First-principles data

Within MACE-MPA-0 (machine-learned potential), NiTeS (P3m1, no. 156) (remark: doubtful: it includes the strain energy of another functional's geometry) is found to have a formation energy of -0.2 eV per atom. Within HSE12s+SOC, a neutral O self-interstitial in K$_{4}$Ta$_{3}$BiO$_{12}$ (Im-3m, no. 229) (40-atom supercell) is found to have a calculated largest E$_{g}$ near the Fermi energy of 2.386 eV and a calculated highest occupied to lowest unoccupied eigenvalue gap of 2.386 eV. Within LAK, a sheet of Re2SSe2Te (P-1) (1 layer) (remark: doubtful: it includes the strain energy of another functional's geometry) is found to have a formation energy of -0.3 eV per atom. A 2D slab of La$_{2}$GeI$_{2}$ (P-3m1, no. 164) (3L) was studied in rVV10, where its energy of cleavage equals 0.3 J/m^2. Na$_{2}$GaAlO$_{4}$ (I-4, no. 82) was studied in r²SCAN (remark: doubtful), where its m$_{h}$* (harmonic average over directions) equals 2.928 m₀. The (11-20) surface of TaMo$_{2}$CN$_{2}$ (P-6m2, no. 187) (thickness t = 8.7 Å) was studied in HSE, where its near-Fermi-level density of states (DOS, window half-width ≈ 0.2 eV) equals 0.311 states/eV per atom. Within r²SCAN+SOC, the (100) surface of SrAuP (I-4m2, no. 119) (thickness t = 6.4 Å) is found to have a calculated E$_{gap}$ of 0.0 eV. A Ni substitutional on Ge in A15 Mo$_{3}$Ge (Ni doping level: 12.5%) was studied in LDA, where its near-Fermi-level density of states (DOS, window half-width ≈ 0.4 eV) equals 0.520 states/eV per atom. Within GGA-PBEsol, the (11-20) surface of RbLaSe2 (R-3m) (4.4 Å film) is found to have a calculated minimum vertical band gap of 2.663 eV. Within GGA-PBEsol, Co4Pt4Ni5Rh (Pm) is found to have a density of 13.65 g/cc, a mean nearest-neighbor separation of 2.519 angstrom, a cell length a of 4.526 angstrom, a unit-cell parameter b of 2.612 angstrom, a cell parameter along the c axis of 14.61 angstrom and a conventional-cell β of 95.97 degrees. The (110) surface of TaCoAl$_{2}$ (P4/mmm, no. 123) (thickness t = 6.0 Å) was studied in GGA-PBEsol, where its surface energy γ equals 2.4 J/m^2. The (11-20) surface of HfPd$_{4}$Al$_{3}$ (R-3m, no. 166) (thickness t = 8.8 Å) was studied in r²SCAN (remark: doubtful), where its near-Fermi-level density of states (DOS, window half-width ≈ 0.2 eV) equals 0.467 states/eV per atom. The (101) surface of BaIr$_{2}$Sn$_{2}$ (I4/mmm, no. 139) (thickness t = 12.5 Å) was studied in HSE, where its near-Fermi-level density of states (DOS, window half-width ≈ 0.2 eV) equals 0.317 states/eV per atom. Within PBEsol+DMFT, Ti (Im-3m, no. 229) is found to have a calculated E$_{gap}$ of 0.0 eV. In experiments on it, the band gap is 0 eV (β (bcc), metallic, no gap). A Hf substitutional on Y in Mg$_{4}$LaY (F-43m, no. 216) (1-in-8 replacement) was studied in r²SCAN, where its substitutional energy equals 1.6 eV. Within r²SCAN, BaRhAg2In4 (R-3m) is found to have a formation energy of -0.3 eV per atom.